r2SCAN, against HSE06's band edges predicts that P incorporated on the S sublattice in NaLuS2 [R-3m, no. 166] has a defect's acceptor level, above the valence-band top of 1.32 eV and a defect's deepest level, from the nearer band edge of 1.32 eV.

r2SCAN, against HSE06's band edges gives Li incorporated on the Mg sublattice in AgMgVO4 [Pnma, no. 62] a defect's acceptor level, above the valence-band top of 0.77 eV and a defect's deepest level, from the nearer band edge of 0.77 eV.

r2SCAN, against HSE06's band edges predicts that Te incorporated on the I sublattice in CuI [R3m, no. 160] has a defect's acceptor level, above the valence-band top of 1.04 eV and a defect's deepest level, from the nearer band edge of 1.04 eV.